DFT results

OH adsorbed on Si-terminated C49-TiSi2(021) (axes a < c < b) by RPBE//rev-vdW-DF2 (remark: the same calculation in rev-vdW-DF2 missed its lab check) → ΔE_form (ref. H2O(g) and H2(g)) -0.90 eV
CH3C(CH)O on Mo(321) by rev-vdW-DF2 → shortest C-Mo distance (adsorbate C, surface Mo) 2.18 Å, shortest O-Mo distance (adsorbate O, surface Mo) 2.11 Å, C–H bond length in the adsorbate 1.10 Å, longest intra-adsorbate C-C bond length 1.50 Å, C–O bond length in the adsorbate 1.39 Å
CH3NH2(a) → CH3NH(a) + H(a) on the Si-terminated (110) face of Mo3Si by RPBE//rev-vdW-DF2 → intrinsic activation energy of the surface step, from the adsorbed reactant 1.41 eV, energy of the activated complex relative to the reactant in the gas phase 0.79 eV
a shorted capacitor of tetragonal (P4mm) BaTiO3 (001) between VO2-ended SrVO3(001) electrodes, 17 cation planes thick, ending in BaO, cubic perovskite SrVO3 strained to fit the film, abrupt single-domain model by LDA on r2SCAN+rVV10 geometries (remark: not checked against measurements; carriers spilled into the film in r2SCAN+rVV10, so barriers and fields reflect a pinned band edge, not the interface) → out-of-plane electric field in the film (negative when opposite to the polarization) -1.7 MV/cm
InGaZnO4 (amorphous, low density, 5.53 g/cm³), Ga atom (neighbours O at 1.82, 1.84 and 1.88 Å; nearest metal In at 3.09 Å; 1.93 Å from the defect) with the most spin in its sphere at an O vacancy (charge +1; the missing O was bonded to 2 In and 2 Ga; nearest metals Ga at 1.9 Å, In at 2.1 Å, Ga at 2.5 Å, In at 2.6 Å and Ga at 3.4 Å) by LAK on r2SCAN geometries (remark: a learned potential made the glass; this form is never the stable one in HSE06) → s-like net spin within the atom's PAW radius 0.080 electrons, np↑ − np↓ within the atomic PAW sphere 0.094 electrons, d-projected spin population within the atomic PAW sphere 0.007 electrons
the reaction CH2C(O)CHC(CH2)O* → CH2C(O)CHC(CH)O* + H* on Rh(111) precovered with 6.0 CO per nm², 1.01 nm² cell by optB88-vdW//rev-vdW-DF2 (remark: not checked against measurements) → ΔEr (each adsorbed species calculated separately) 0.64 eV
gas-phase reaction Ti(C5Me5)(OMe)3 → Ti(OMe)3 + C5Me5 by ωB97M-V//PBE0-D3(BJ) (remark: not checked against measurements; unsure, as CCSD(T) disagrees) → bond dissociation enthalpy at 298 K 279.2 kJ/mol, ΔrG (298 K, 1 bar) 199 kJ/mol, ΔrG (500 K, 1 bar) 145 kJ/mol, ΔrG (700 K, 1 bar) 93 kJ/mol
monoclinic HfO2, ruthenium-for-hafnium substitution, ground-state configuration in each charge state by hybrid DFT (HSE06) (remark: the supercell may bias an open shell's anisotropy; not checked against measurements) → algebraically smallest eigenvalue of Pij, the elastic dipole tensor, in the 0 charge state (positive if the crystal expands) -10.6 eV, middle principal value of the elastic dipole tensor Pij at q = 0 (positive = expands the crystal) -2.7 eV, largest eigenvalue of the defect force-dipole tensor at charge 0 (positive when the defect expands the lattice) 1.0 eV
gaseous GaBr3(OH2) by PBE0-D3(BJ) → shortest Ga–Br bond distance between the central atom and a ligand 2.268 Å, largest Ga-Br separation between central Ga and a ligand Br 2.293 Å, d_Ga-O (central atom-ligand bond) 2.095 Å, IAO atomic charge at the Ga centre 0.63 e, q_Bader(Ga), central atom 1.51 e
diamond cubic Si (space group Fd-3m), sulfur–vacancy pair (V_{Si}–S_{Si}), charge +1, spin 1/2, about Cs symmetry, nucleus: Si with 4 Si at 2.35 to 2.36 Å, 3.83 Å from the atom with the most spin, mean of 2 alike by PBEsol on HSE06 geometries (remark: the isotropic part lacks core polarization) → isotropic hyperfine constant a(²⁹Si) -24.3 MHz, ²⁹Si anisotropic HFCC A_aniso (A∥ = A_iso + 2A_aniso) -4.18 MHz
a-MoO3 surface (4.1 OH nm⁻²) representing the native oxide of molybdenum, MoCl5 adsorbed on a full inhibitor layer of aniline (bound by aniline + OH* → C6H6N* + H2O; 2.7 per nm²), 1.46 nm² slab cell, gas phase at 10 Pa by transition-state theory on optB88-vdW//r2SCAN+rVV10 (remark: not checked against measurements; one patch of a glass that a learned potential made; with estimated vibrations) → log10 of the equilibrium fractional coverage by the intact molecule at 400 °C, ignoring reactions -4.4
dried amorphous SiO2, with strained, exposed Si and 1.4 free OH per nm², Cl atom (in ClF; bonded to F, and to O of the surface) of reacted ClF3 (split into ClFO (with O from the slab, with no bond to the surface) and 2 × F (on Si)), coverage 0.69 per nm² by r2SCAN on r2SCAN+rVV10 geometries (remark: one small patch, and a learned potential made the glass; the surface is metastable, as it has a lower form; other products may be lower; less sure, as electrons probably drifted into a level that the hole pulls down) → Cl Bader charge (core-hole state, incl. hole charge) 1.16 e, Bader electrons gained by the adsorbate upon core-hole creation (overestimates the charge transfer) 0.82
AlI* → Al* + I* step on the (110) surface of NiAl with mixed Al/Ni termination by rev-vdW-DF2 (remark: this method puts whole depositions too far uphill) → ΔEr (each adsorbed species calculated separately) 0.50 eV
Ge (space group Fd-3m), P on Ge's site at the extrinsic stacking fault on (111), charge +1 by PBEsol on rescaled r2SCAN geometries (VASP) (remark: not checked against measurements) → E_seg at the site nearest the fault plane, negative for binding -0.019 eV, segregation energy at the lowest-energy site near the fault (negative = bound) -0.023 eV
W(NtBu)2(NMe2)2 adsorbed on β-Si3N4(0001) with 6.0 NH2 and 6.0 NH per nm², not dissociated, surface concentration 0.67E14 cm-2 by r2SCAN+rVV10 → shortest non-bonded adsorbate W to surface H distance 3.46 Å
reaction Co(tmeda)Cl2* → CoCl2* + tmeda* on Si-terminated CoSi2(111), tmeda: tetramethylethylenediamine by rev-vdW-DF2 (remark: this method missed its lab check; the barrier may be far too high, as the path may not begin at the reactant's lowest pose; only an estimate, as no saddle converged) → intrinsic activation energy of the surface step, from the adsorbed reactant 0.31 eV, energy of the activated complex relative to the reactant in the gas phase -1.66 eV
bare NiSi(010), in the setting Pnma, whose b is the shortest axis, surface Ni atom (bonded to 4 Si, and to C and Al of the adsorbate; 0.4 Å above the adsorbate-free surface's top heavy atom) beside intact adsorbed AlEt3, coverage 0.89 per nm² by r2SCAN ΔSCF on r2SCAN+rVV10 geometries (remark: its lab check passed, but had no case like this; the thin slab distorts; the surface is metastable, as it has a lower form; its calibration, in a metal, may not carry over; at best metastable, as a reacted form is lower) → Ni 2p3/2 XPS peak position on a Fermi-referenced binding-energy scale calibrated with one measured line 853.22 eV
formation of Mo(CO)2* and NH3* from Mo(NH3)(CO)2* on the Mo/N-terminated (001) facet of β-phase Mo2N by harmonic transition-state theory on rev-vdW-DF2 (remark: this method missed its lab check on barriers; the surface itself rearranges) → decadic logarithm of the forward rate coefficient in s⁻¹ at 200 °C 0.3, decadic logarithm of the forward rate coefficient in s⁻¹ at 300 °C 2.7, decadic logarithm of the forward rate coefficient in s⁻¹ at 400 °C 4.4
reaction Co(tmeda)Cl2* → Co(CH3N(CH2)CH2CH2N(CH3)CH3)Cl2* + H* on Co/Si-terminated CoSi(100), tmeda: tetramethylethylenediamine by optB88-vdW//rev-vdW-DF2 (remark: this method puts whole depositions too far uphill) → ΔEr (each adsorbed species calculated separately) 0.53 eV
amorphous Al2O3 film on amorphous Si3N4, Si atom (bonded to 2 O at 1.65 to 1.68 Å and 2 N at 1.71 to 1.76 Å; at the interface) in a stack by r2SCAN ΔSCF on HSE06 geometries (remark: atoms' shifts narrowly missed their lab check; one small model of the interface; the frozen core made Si's shifts 12% too large in test molecules) → ΔBE(Si 2p) vs. the amorphous Si3N4 interior mean 1.32 eV
a-In-Zn-O (cation ratio In:Zn = 5:1), O atom (of those within 4 Å) whose 1s level changes most at an O vacancy holding one H (charge +1) by LAK ΔSCF on r2SCAN geometries (remark: not checked against measurements; a learned potential made the glass) → 1σ width of the O 1s core-level shift (CLS) distribution for 6 sites 0.33 eV
the gas-phase dissociative electron attachment e⁻ + toluene → C7H7 (SMILES Cc1[c]cccc1) + H⁻ by r2SCAN-D4//ωB97X-D3(BJ) (remark: not checked against measurements) → thermochemical threshold Eth(0 K) 3.88 eV
In-Ga-Zn oxide (amorphous, 4:2:3 metal atomic ratio), O atom (bonded to 1 Ga and 2 Zn at 1.83 to 2.04 Å), pristine, quenched model 5 by DFT (r2SCAN) (remark: such values missed their lab check; a learned potential made the glass) → oxygen-17 quadrupolar coupling C_Q -4.31 MHz, EFG asymmetry parameter η 0.84
symmetric Σ9 (221)[1-10] tilt boundary with Si-for-Ru substitution in RuAl (CsCl prototype), solute coverage 1.25 atoms/nm² by LAK + Landauer transport (remark: the same calculation in r2SCAN missed its lab check on pure metals' clean boundaries; may not be converged) → ΔγGB (specific resistance change from the clean GB) 0.285 fΩ m², resistance–area product (RA) 1.19 fΩ m², ⟨R⟩, average electron reflection probability 62.0 %, G/A (Landauer) 0.5228 ×10¹⁵ S/m²